DFT results

With r2SCAN+rVV10, we obtain for Li2GeC3Br4 in P-3m1 a ΔHf of -0.82 eV atom⁻¹. Calculations on bismuth oxyfluoride in P4/mmm, no. 123 with DFT-PBE yield a ΔHf of -1.75 eV atom⁻¹. With DFT-r2SCAN, we obtain for greigite (iron(II,III) sulfide) in Fd3̄m, no. 227 a ΔHf of -0.55 eV atom⁻¹. Calculations on magnesium chloride in Pbcn, no. 60 with vdW-DF-cx yield a ΔHf of -2.02 eV atom⁻¹. In experiments on MgCl2 (chloromagnesite, R-3m), the formation enthalpy is -641.62 kJ/mol (298 K). Calculations on Ba2MgMoO6 in Fm-3m with r2SCAN+rVV10 yield a ΔHf of -2.96 eV atom⁻¹. Calculations on Pt₃Ge in P4/mbm, no. 127 with DFT-r2SCAN yield a ΔHf of -0.28 eV atom⁻¹. Calculations on Cs₂ThUO₆ in Fm3̄m, no. 225 with DFT-r2SCAN yield a ΔHf of -3.15 eV atom⁻¹. Calculations on IrBrCl₂ in C2/m, no. 12 with r2SCAN+rVV10 yield a ΔHf of -0.64 eV atom⁻¹. With r2SCAN+rVV10, we obtain for Pd3S4Cl2 in C2/m a ΔHf of -0.46 eV atom⁻¹. With r2SCAN+D4, we obtain for Li₂Y₂HgTeSe₄ in P3m1, no. 156 a ΔHf of -1.54 eV atom⁻¹. Calculations on RbLuHf₂O₆ in Ima2, no. 46 with r2SCAN+rVV10 yield a ΔHf of -3.52 eV atom⁻¹. With DFT-r2SCAN, we obtain for Lu₁₃Ni₅ in Immm, no. 71 a ΔHf of -0.20 eV atom⁻¹.